Simulation summary

At the vdW-DF3-opt2 level, a neutral vacancy on the selenium sublattice (V_Se) (next to 6 Ca) in Ca₄LaSe₅ (space group #139) (supercell size: 30 atoms) shows a near-Fermi-level density of states (DOS, window half-width ≈ 0.4 eV) of 0.250 states/eV per atom.
At the GAM level, C₄CuSc₈ (space group #2) shows a near-Fermi-level density of states (DOS, window half-width ≈ 0.4 eV) of 0.850 states/eV per atom.
At the DFT (r2SCAN) level, Fe substituting for Bi in La2BiO2 (space group I4/mmm) (11.1% Fe) (remark: doubtful: the cells may differ in a second way, such as a distortion that only some of them made, so their differences needn't come from the stated change) shows a near-Fermi-level density of states (DOS, window half-width ≈ 0.4 eV) of 0.150 states/eV per atom, a spin polarization near EF of -16.91 %, a total spin moment per cell of 2.094 Bohr magnetons and a largest local magnetic moment (spin contribution) of 2.486 Bohr magnetons.
According to hybrid DFT (HSE06), a platinum dopant on a nickel site (Pt_Ni) (site 1 of 2) in Ni₂P₃Zr₂ (space group #2) (substitution level 1/8) has a near-Fermi-level density of states (DOS, window half-width ≈ 0.4 eV) of 0.299 states/eV per atom.
According to DFT (r2SCAN), CuIr₂La₂ (space group #12) has a near-Fermi-level density of states (DOS, window half-width ≈ 0.4 eV) of 0.568 states/eV per atom.
At the DFT (PBEsol) level, Nb substituting for Zr in ScZrF6 (space group Fm-3m) (1 in 4) shows a near-Fermi-level density of states (DOS, window half-width ≈ 0.4 eV) of 0.590 states/eV per atom.
According to DFT (PBEsol), AsC₂PTi₄ (space group #187) has a near-Fermi-level density of states (DOS, window half-width ≈ 0.4 eV) of 0.520 states/eV per atom.
At the DFT (r2SCAN) level, As₄Nb₅ (space group #87) shows a near-Fermi-level density of states (DOS, window half-width ≈ 0.4 eV) of 0.407 states/eV per atom.
According to DFT (r2SCAN), Lu₃MgRh₃Zn₂ (space group #38) has a near-Fermi-level density of states (DOS, window half-width ≈ 0.4 eV) of 0.474 states/eV per atom.
At the r2SCAN+SOC level, a bismuth dopant on an antimony site (Bi_Sb) (9-fold site) in Pd₂Sb (space group #9) (substitution level 1/12) shows a near-Fermi-level density of states (DOS, window half-width ≈ 0.4 eV) of 0.293 states/eV per atom.
According to hybrid DFT (HSE06), a neutral Ca-on-Mg antisite in Ca2MgZn3 (space group R-3m) (24-atom cell) has a near-Fermi-level density of states (DOS, window half-width ≈ 0.4 eV) of 0.484 states/eV per atom.
At the r2SCAN+SOC level, SrMgZnGa2 (space group I-4m2) shows a near-Fermi-level density of states (DOS, window half-width ≈ 0.4 eV) of 0.395 states/eV per atom.
At the HSE12s level, NiAs-type titanium monoselenide shows a near-Fermi-level density of states (DOS, window half-width ≈ 0.4 eV) of 0.422 states/eV per atom.
According to HSE03, a phosphorus dopant on a sulfur site (P_S) (next to 3 Al and 1 Zn) in Al₅S₈Zn (space group #216) (substitution level 1/32) has a near-Fermi-level density of states (DOS, window half-width ≈ 0.4 eV) of 0.139 states/eV per atom.
At the r2SCAN+SOC level, Sb substituting for Ge in Y6Ge2SnSe3 (space group P-1) (1 in 6) shows a near-Fermi-level density of states (DOS, window half-width ≈ 0.4 eV) of 0.188 states/eV per atom.
According to DFT (LDA), AgCu₃Ni (space group #8) has a near-Fermi-level density of states (DOS, window half-width ≈ 0.4 eV) of 0.595 states/eV per atom and a largest local magnetic moment (spin contribution) of 0.000 Bohr magnetons.